chalcopyrite cadmium tin diphosphide (space group I4̄2d) by PET-OMat-S (machine-learned potential) => elastic modulus C44 40.75 GPa, Hill-averaged Poisson ratio 0.274, longitudinal sound speed in the polycrystalline material 4.512 km s⁻¹, S-wave velocity of the polycrystalline material 2.519 km s⁻¹, Debye temperature derived from elastic moduli 281.1 K [expt.: Debye temperature 264 K (chalcopyrite)]